Calculated properties

| compound | case | method | remark | lower limit of log10 of the uptake rate on H-terminated Si(110) over that on HfO2 (250 °C) | lower limit of log10 of the uptake rate on H-terminated Si(110) over that on HfO2 (400 °C) | upper limit of log10 of the uptake rate on H-terminated Si(110) over that on HfO2 (250 °C) | upper limit of log10 of the uptake rate on H-terminated Si(110) over that on HfO2 (400 °C) |
|---|---|---|---|---|---|---|---|
| Si(110), with one H on each top Si atom versus amorphous HfO2 with 6.7 OH per nm² | initial uptake of MoO2Cl2 after the inhibitor butanethiol (100 Pa; a full layer wherever it stays), precursor at 10 Pa | transition-state theory on HSE06-D3(BJ)//r2SCAN+rVV10 (no better than guessing on published processes) | r2SCAN+rVV10 missed its lab check on sticking probabilities; first steps on ideal surfaces, not a film's selectivity; one patch of a glass that a learned potential made; the limits are for a further step that takes 1 s or no time; this approach missed its lab check on selectivity; uptake on H-terminated Si(110) is rough | -7.5 | -6.7 | -4.8 | -3.7 |